Simulation summary

Q: What does r²SCAN give for Ca2Ir3PtGa4 (P-4m2)?
A: The average atomic basin volume of calcium from Bader analysis is 13.3 Å³, the average atomic basin volume of iridium from Bader analysis is 25.6 Å³, the average atomic basin volume of platinum from Bader analysis is 22.7 Å³ and the average atomic basin volume of gallium from Bader analysis is 14.0 Å³.

Q: What does HSE06 give for AmMg2H6 (P4/mmm)?
A: The calculated E_g (direct) is 0.20 eV.

Task: estimate the r²SCAN result for Mg₅AgIn₂ (Imm2).
Answer: bare Drude plasma energy 6.48 eV, minimum unscreened plasma energy over polarizations 5.49 eV, energy of the lowest plasmon mode 11.08 eV, localised surface plasmon Q factor (−ε_1/ε_2) for 633 nm light 1.6, percentage of solar radiation absorbed by an opaque slab 17 % and T_lum (film thickness 10 nm) 18 %

Task: estimate the HSE06 result for Sc2SeO6 (P321).
Answer: calculated band gap E_g 4.24 eV

Task: estimate the r2SCAN+rVV10 result for FrZnCmSe3 (Cmcm).
Answer: a-axis electron effective mass 0.31 mₑ, electron m* (∥ c) 0.47 mₑ and electron mass parallel to the b-axis 0.78 mₑ

Q: What does r2SCAN+rVV10 give for ordered Bi₂Te₁.₅S₁.₅ (R3m)?
A: The average electron effective mass is 0.37 mₑ.

Q: What does r²SCAN give for K₂MgH₂F₂ (I4/mmm)?
A: The basal-plane hole effective mass is 0.96 mₑ.

Task: estimate the r²SCAN result for ordered Fe₃Ge₀.₅Si₀.₅ (P4/mmm).
Answer: magnetic moment per atom 1.93 μB/atom